First-principles data

orthorhombic ordered In0.5Al0.5P0.5As0.5 [Pmm2] | AM05 | hole mass (harmonic mean over directions): 0.188 m_e
CH3Cl [Cmc21] | HSE06+D3 | volume: 12.3 Å³/atom
Ga2Si2S5O [Cm] | PBEsol | formation energy: -0.77 eV/atom
Rb2VF4 [I4/mmm], spins up-up-down | HLE17 | magnetic moment: 0.14 μB/atom
orthorhombic Hf3Zr2TiPd6 [Cmm2] | PET-MAD-S 1.6 (machine-learned potential) (remark: without LO-TO splitting) | highest zone-center phonon: 221 cm-1
trigonal In6TeSe2S3 [P3m1] | r2SCAN+D4 | hole mass (harmonic mean over directions): 0.319 m_e
trigonal RbZnCrF6 [P312] | PET-OMat-S (machine-learned potential) | bulk modulus: 34 GPa
ZrCo5 [Cmmm] | PBEsol | Poisson's ratio (Hill average): 0.305 | longitudinal speed of sound in a polycrystal: 5.967 km/s | transverse speed of sound in a polycrystal: 3.158 km/s | elastic Debye temperature: 460.9 K
trigonal Co2Ga2Se5 [P-3m1], lattice fixed to that of Mn2Ga2Se5 | LDA | density of states within about 0.2 eV of the Fermi level: 0.468 states/eV per atom | largest spin moment on one atom: 0.329 μB
monoclinic BaLaNiSbO6 [Cm], under an applied pressure of 8 GPa | PBEsol (remark: doubtful) | hole mass (harmonic mean over directions): 1.438 m_e
C7H8O2Te [P-1], -1.5% uniaxial strain along [010] | HSE06+D3 | computed band gap: 2.97 eV
monoclinic AgCuAuI2Br2 [C2] | r2SCAN | volume: 30.7 Å³/atom
rhombohedral Lu6MoO12 [R-3] | HSE12 | computed band gap: 4.05 eV
rhombohedral Pb2La2ZnW2O12 [R-3] | WC | computed band gap: 2.74 eV
trigonal Ti6O [P-31m], -2.4% equibiaxial strain in (11-20) | r2SCAN | strain normal to the (11-20) plane: 2.075 %
ilmenite-type ZnSnO3 [R-3] | r2SCAN | formation energy: -1.73 eV/atom
hexagonal Mn3Si (trimanganese silicide) [P6_3/mmc], 120° spin structure | LDA | magnetic moment: 0.00 μB/atom
hexagonal SrNiO3 (strontium nickelate) [P6_3mc] | rSCAN | hole mass (harmonic mean over directions): 3.901 m_e
AgF (silver fluoride), two-dimensional (2D) nanosheet | PBEsol | mean distance to the nearest neighbour: 2.356 Å | height between the outermost atoms: 3.564 Å | lattice constant a: 3.123 Å | mean distance from the Ag site to its 5 nearest neighbours: 2.433 Å
Ag3AuO6 [P1] | PBEsol | shear modulus (Hill average): 37.04 GPa | Young's modulus (Hill average): 97.83 GPa | Poisson's ratio (Hill average): 0.321 | longitudinal speed of sound in a polycrystal: 4.147 km/s | transverse speed of sound in a polycrystal: 2.131 km/s
monoclinic Cr8Al [C2/m] | SevenNet-0 (machine-learned potential) | volume: 12.0 Å³/atom
tetragonal K3NiO2 [P4_2/mnm], -1% equibiaxial strain in (110) | r2SCAN | spin polarisation near the Fermi level: -100 % | largest spin moment on one atom: 0.790 μB
trigonal Y9In3O2 [P-3m1], shear strain of +5.4% between the [11-20] and [1-100] directions | optB88-vdW | density of states within about 0.4 eV of the Fermi level: 0.802 states/eV per atom
Mg6CdAl [P4/mmm] | r2SCAN | volume: 21.0 Å³/atom